* clean RuAl(110), F atom (bonded to C; one of 2 alike) of intact adsorbed CF2, coverage 1.00 per nm²: PBEsol ΔSCF on r²SCAN+rVV10 geometries (remark: its lab check passed, but had no case like this; at best metastable, as a reacted form is lower) core-level F 1s binding energy (from the Fermi level, calibrated to one measured line) 685.34 eV